First-principles data

[PBEsol+SOC] Co3Ir5Nb4 [P2/m]: theoretical E_g = 0.00 eV
[r2SCAN] Co3PtSc2 [R-3m]: a-axis lattice constant = 4.804 angstrom, c = 13.26 angstrom, ρ_calc = 8.683 g/cc, average nearest-neighbor distance ⟨d_NN⟩ = 2.583 angstrom
[r2SCAN] F6PdSr [R-3]: theoretical direct band gap = 2.765 eV
[PBEsol] white tin (elemental tin), +1% uniaxial strain parallel to [001]: electronic DOS in a window of about ±0.2 eV centered on the Fermi energy = 0.469 states/eV per atom, Fermi velocity averaged over the Fermi surface = 12.66 10⁵ m/s, E(ε) − E(0) = 0.535 meV per atom, σ (uniaxial, tension positive) = 0.725 GPa
[PBEsol] PdPtZr2 [Cmmm], keeping the Ti2PtPd lattice: theoretical E_g = 0.00 eV
[LDA] Al3GaN3P [Cm]: theoretical E_g = 0.00 eV
[LDA] NiTi2W [Fm-3m], +1% uniaxial strain parallel to [001]: V/N = 13.9 Å³/atom
[PBEsol] Cl6In2MgPb [R3]: elastic modulus C33 = 20.80 GPa, elastic modulus C44 = 9.66 GPa, VRH Poisson's ratio = 0.381, polycrystalline longitudinal sound velocity = 2.863 km s⁻¹, shear sound speed (polycrystalline) = 1.257 km s⁻¹, Debye temperature from elastic wave velocities = 138.6 K